Calculated properties

r2SCAN molecular dynamics run on amorphous HfO2 after 5.0 per nm² O-to-2 F replacements on the bare surface, recoil ejection of HfF5 from the surface, recoil of 13.05 eV along the outward normal given to the entire HfF5 group with the ligands it shares with neighbours, 1 Hf–F and 4 F–Hf surface bonds, Hf 1.87 Å beneath the top atom, cell area 1.19 nm², 0 K, one trajectory (remark: a learned potential made the glass) finished: maximum pull-back force F_max(HfF5) = 5.59 eV/Å, Δz of HfF5 at F_max = 0.50 angstrom, polar ejection angle θ of HfF5 at the moment of escape = 7 deg, in-plane centre-of-mass kinetic energy of the HfF5 group as it comes free = 0.07 eV, rovibrational kinetic energy of HfF5 as it clears the surface = 0.90 eV, slab kinetic energy as HfF5 clears the surface = 0.86 eV